Calculated properties

With PBEsol, we obtain for a B-for-C substitution (next to 6 W) in hexagonal C3NbW2 [P-6m2] (sublattice concentration 1/12) a substitution energy E_sub of 0.8 eV.